Simulation summary

a film of Rh(111) on YF3(001) was studied in r2SCAN+rVV10 with HSE06 band edges, where its electron barrier equals 4.69 eV.
Zn0.4375Cd0.5625Se/Cd0.6875Mg0.3125S on Zn0.625Cd0.375Se(001) was studied in HSE06 + spin-orbit coupling, where its electron barrier from the first layer into the second equals 0.197 eV, its hole barrier from the first layer into the second equals 0.821 eV, its calculated first layer's gap equals 1.67 eV and its calculated second layer's gap equals 2.69 eV.
Within r2SCAN+rVV10 with HSE06 band edges, the BaZrO3(110) [Pm-3m]/ZnSnAs2(110) [I-42d] heterointerface is found to have a valence offset (film less substrate) of -3.24 eV and a conduction offset (film less substrate) of 0.794 eV.
Co2B(110) [I4/mcm] covered by Fe3Al(111) [Fm-3m] was studied in r2SCAN+rVV10, where its work of separation equals 6.20 J/m², its shortest distance across equals 2.31 Å and its contact potential equals -0.980 eV.
MgO(100) [Fm-3m] covered by PtS(001) [P42/mmc] was studied in r2SCAN+rVV10, where its work of separation equals 0.350 J/m², its shortest distance across equals 2.79 Å and its interface dipole equals 0.207 eV.
Cs2P3(001) [Fmmm] covered by SnSe(100) [Pnma] was studied in r2SCAN+rVV10, where its work of separation equals 0.235 J/m², its shortest distance across equals 3.80 Å and its interface dipole equals 2.09 eV.
P63mc ZnS(10-10) [4H polytype] on P4mm BaTiO3(100) was studied in r2SCAN+rVV10, where its work of separation equals 0.858 J/m², its shortest distance across equals 1.90 Å and its interface dipole equals 2.41 eV.
AlF3(01-12) [R-3c] covered by KI(100) [Fm-3m] was studied in r2SCAN+rVV10, where its work of separation equals 0.473 J/m², its shortest distance across equals 2.40 Å and its interface dipole equals -2.30 eV.